According to transition-state theory on rev-vdW-DF2//r2SCAN+rVV10 (no better than guessing on published processes), the initial uptake of bis(cyclopentadienyl)dihydridomolybdenum with no inhibitor on uncovered Mo(110) compared with a SiOCH surrogate, methylated amorphous SiO2 carrying 2.8 Si-bound CH3 and 1.4 OH per nm² (P_prec = 10 Pa) (remark: this method missed its lab check on sticking probabilities; first steps on ideal surfaces, not a film's selectivity; one patch of a glass that a learned potential made; the slab may have a lower form; this approach missed its lab check on selectivity; uptake on Mo(110) may be too high) has a log10 of the uptake rate ratio of Mo(110) to SiOCH at 150 °C of 17.3, a log10 of the uptake rate ratio of Mo(110) to SiOCH at 250 °C of 15.1 and a log10 of the uptake rate ratio of Mo(110) to SiOCH at 350 °C of 13.6.